Simulation summary

Q: What does HISS+SOC give for a (100)-oriented Rb2MgHF3 surface (space group #71) (6.1-Å-thick slab)?
A: The theoretical band gap Eg is 4.99 eV.

Task: estimate the HSE result for the (100) surface of IrPdGe2 (space group Pmn21) (10.9 Å film).
Answer: theoretical band gap Eg 0.00 eV

Q: What does GGA-PBEsol give for the (101) surface of Ag2HgBr4 (space group I-42m) (5.4 Å film)?
A: The theoretical band gap Eg is 1.87 eV.

Task: estimate the HSE result for Sc2MoO6 (space group #136).
Answer: theoretical band gap Eg 3.16 eV

Q: What does GGA-PBEsol give for a (11-20)-oriented Hf2CSn surface (space group #160) (9.9-Å-thick slab)?
A: The theoretical band gap Eg is 0.00 eV.

Task: estimate the HSE03 result for a 2D sheet of CrSb3S8 (space group #166) (2 monolayers).
Answer: theoretical band gap Eg 0.00 eV

Q: What does r²SCAN give for ordered Hf0.5Zr1.5V2C3N (space group #6)?
A: The theoretical band gap Eg is 0.00 eV.

Q: What does HSE give for a (100)-oriented ordered Ba0.5Sr0.5RuO3 surface (space group #121) (5.6-Å-thick slab) (remark: doubtful)?
A: The theoretical band gap Eg is 1.00 eV.